Within DFT-r2SCAN, Li4OBr2 (space group #139) (uniaxial strain ε = +2.25% along [110]) is found to have a strain energy of 1.515 meV atom⁻¹ and a σ_uniaxial (tensile > 0) of 1.422 GPa.

Within MACE-MPA-0 (machine-learned potential), HgZnSeS (space group #9) (uniaxial strain ε = +2.4% along [010]) is found to have a strain energy of 2.286 meV atom⁻¹ and a σ_uniaxial (tensile > 0) of 1.224 GPa.

γ-GeTe (space group #62) ((001)-plane biaxial strain: +2%) was studied in rVV10, where its strain energy equals 4.778 meV atom⁻¹ and its direction-averaged in-plane stress σ_ip (positive for tension) equals 1.218 GPa.

Within DFT-r2SCAN, CdCN2 (space group R-3m) (+1% biaxial strain in the (0001) plane, other dimensions held) is found to have a strain energy of 1.483 meV atom⁻¹ and a direction-averaged in-plane stress σ_ip (positive for tension) of 1.752 GPa.

Within PET-OMat-S (machine-learned potential), NaBC (space group #194) (biaxially strained by +3% in the (0001) plane, cell otherwise fixed) is found to have a strain energy of 27.35 meV atom⁻¹ and a direction-averaged in-plane stress σ_ip (positive for tension) of 14.26 GPa.

KCN (space group #59) (sheared by +6.75% between the [001] and [100] axes) was studied in DFT-PBEsol, where its strain energy equals 2.160 meV atom⁻¹ and its shearing stress (τ) equals 0.494 GPa.

Within SevenNet-0 (machine-learned potential), Ga2AlN3 (space group #119) ((110)-plane biaxial strain: -1.5%) is found to have a strain energy of 3.761 meV atom⁻¹ and a direction-averaged in-plane stress σ_ip (positive for tension) of -3.585 GPa.

GeTe2 (space group #43) ((001)-plane biaxial strain: -1.5%) was studied in DFT-r2SCAN, where its strain energy equals 1.889 meV atom⁻¹ and its direction-averaged in-plane stress σ_ip (positive for tension) equals -0.519 GPa.

Ga5Al3Sb4As4 (space group #38) (+3% uniaxial deformation along [100], cell otherwise fixed) was studied in PET-OMat-S (machine-learned potential), where its strain energy equals 7.375 meV atom⁻¹ and its σ_uniaxial (tensile > 0) equals 2.843 GPa.

Within DFT-r2SCAN, BeCdSe2 (space group #115) ((001)-plane biaxial strain: +1%) is found to have a strain energy of 0.990 meV atom⁻¹ and a direction-averaged in-plane stress σ_ip (positive for tension) of 0.774 GPa.

Within DFT-PBEsol, ZnInAsSe (space group #160) ((0001)-plane biaxial strain: -1%) is found to have a strain energy of 2.232 meV atom⁻¹ and a direction-averaged in-plane stress σ_ip (positive for tension) of -1.200 GPa.

Within PET-OMAD-S (machine-learned potential), GaAl3N4 (space group Amm2) (-0.5% biaxial strain in the (001) plane) is found to have a strain energy of 0.456 meV atom⁻¹ and a direction-averaged in-plane stress σ_ip (positive for tension) of -1.373 GPa.

ZrIr2Zn (space group #123) ((110)-plane biaxial strain: +1.5%) was studied in PET-OMat-S (machine-learned potential), where its strain energy equals 8.209 meV atom⁻¹ and its direction-averaged in-plane stress σ_ip (positive for tension) equals 5.459 GPa.

SrMgAl4 (space group P6/mmm) (+2% uniaxial strain along [11-20]) was studied in vdW-DF-cx (remark: doubtful: the k-mesh, or the interpolation on it, may be too coarse), where its strain energy equals 1.239 meV atom⁻¹ and its σ_uniaxial (tensile > 0) equals 1.280 GPa.

AlBNP (space group #25) ((010)-plane biaxial strain: -1%) was studied in CHGNet 0.3.0 (machine-learned potential) (remark: doubtful: it relaxed to a cell whose proportions differ from the given one's by over 8%), where its strain energy equals 1.332 meV atom⁻¹ and its direction-averaged in-plane stress σ_ip (positive for tension) equals -1.379 GPa.

LiIrTe2 (space group #164) (sheared by +2.25% between the [11-20] and [1-100] axes) was studied in B1WC, where its strain energy equals 1.920 meV atom⁻¹ and its shearing stress (τ) equals 1.291 GPa.

Co4N (space group #221) (+2% uniaxial deformation along [111], cell otherwise fixed) was studied in PET-OMat-S (machine-learned potential), where its strain energy equals 3.983 meV atom⁻¹ and its σ_uniaxial (tensile > 0) equals 6.114 GPa.

Within MACE-MPA-0 (machine-learned potential), B19 MoIr (space group #51) (-3% uniaxial deformation along [001], cell otherwise fixed) is found to have a strain energy of 26.81 meV atom⁻¹ and a σ_uniaxial (tensile > 0) of -20.18 GPa.

Within r²SCAN+D3(BJ), hcp Au (space group P63/mmc) (+1% uniaxial strain along [11-20], other dimensions held) (remark: doubtful: the k-mesh, or the interpolation on it, may be too coarse) is found to have a strain energy of 1.316 meV atom⁻¹ and a σ_uniaxial (tensile > 0) of 2.381 GPa.

cubic diamond (C) (uniaxial strain ε = +1.2% along [111]) was studied in AIREBO (force field), where its strain energy equals 3.559 meV atom⁻¹ and its σ_uniaxial (tensile > 0) equals 16.58 GPa.

VRhZn (space group P4/nmm) (-1% biaxial strain in the (001) plane) was studied in PET-OMAD-S (machine-learned potential), where its strain energy equals 1.351 meV atom⁻¹ and its direction-averaged in-plane stress σ_ip (positive for tension) equals -1.626 GPa.

Within CHGNet 0.3.0 (machine-learned potential), YGe3 (space group #63) (+2% uniaxial deformation along [010], cell otherwise fixed) is found to have a strain energy of 2.057 meV atom⁻¹ and a σ_uniaxial (tensile > 0) of 1.451 GPa.

B2NP (space group #156) ((10-10)-plane biaxial strain: +1%) was studied in optB88-vdW, where its strain energy equals 3.026 meV atom⁻¹ and its direction-averaged in-plane stress σ_ip (positive for tension) equals 5.252 GPa.

MgCdS2 (space group #156) (uniaxial strain ε = -3% along [1-100]) was studied in DFT-PBEsol, where its strain energy equals 3.214 meV atom⁻¹ and its σ_uniaxial (tensile > 0) equals -1.375 GPa.

wurtzite BAs (space group P63mc) (-1.5% uniaxial strain along [0001]) was studied in CHGNet 0.3.0 (machine-learned potential), where its strain energy equals 1.582 meV atom⁻¹ and its σ_uniaxial (tensile > 0) equals -2.393 GPa.

Hf2PtSe3STe2 (space group Cm) (+3% biaxial strain in the (001) plane) was studied in rVV10, where its strain energy equals 14.94 meV atom⁻¹ and its direction-averaged in-plane stress σ_ip (positive for tension) equals 2.968 GPa.

Within DFT-PBEsol, Ge2N2O (space group #36) (uniaxial strain ε = -2% along [010]) is found to have a strain energy of 2.326 meV atom⁻¹ and a σ_uniaxial (tensile > 0) of -2.655 GPa.

Within DFT (LDA), Mg2AgAlSe4 (space group #121) ((001)-plane biaxial strain: +0.8%) is found to have a strain energy of 0.471 meV atom⁻¹ and a direction-averaged in-plane stress σ_ip (positive for tension) of 0.397 GPa.

Within DFT-r2SCAN, KCaI2Br (space group #1) ((001)-plane biaxial strain: +2%) is found to have a strain energy of 2.512 meV atom⁻¹ and a direction-averaged in-plane stress σ_ip (positive for tension) of 0.478 GPa.

SiGe (space group P21) (-3% uniaxial strain along [100], other dimensions held) was studied in GFN1-xTB (tight binding), where its strain energy equals 9.192 meV atom⁻¹ and its σ_uniaxial (tensile > 0) equals -4.740 GPa.

Ga3AlAsSb3 (space group #25) ((100)-plane biaxial strain: +2.4%) was studied in DFT-r2SCAN, where its strain energy equals 12.10 meV atom⁻¹ and its direction-averaged in-plane stress σ_ip (positive for tension) equals 2.864 GPa.

Within DFT-r2SCAN, RbCdIrBr4Cl2 (space group #5) ((100)-plane biaxial strain: +3.6%) is found to have a strain energy of 5.443 meV atom⁻¹ and a direction-averaged in-plane stress σ_ip (positive for tension) of 0.628 GPa.